Simulation summary

Task: estimate the HSE06 hybrid DFT result for a defect pair of germanium substituting for aluminum and zinc substituting for aluminum in AlN (aluminum nitride) (charge -1, spin 1/2, about C1 symmetry, nucleus: N with 3 Al at 1.86 to 1.88 Å and 1 Ge at 1.99 Å, 1.99 Å from the atom with the most spin) (remark: this charge is never the stable one).
Answer: isotropic hyperfine parameter A_iso of ¹⁴N 74.8 MHz, dipolar hyperfine coupling T of ¹⁴N (A∥ = A_iso + 2T) 6.31 MHz, ¹⁴N quadrupole coupling constant e²qQ/h 1.28 MHz, electric field gradient asymmetry parameter 0.32, spin-up minus spin-down electron count in the atom's Voronoi cell 0.144 electrons and N_s↑ − N_s↓ in the atom's PAW sphere 0.024 electrons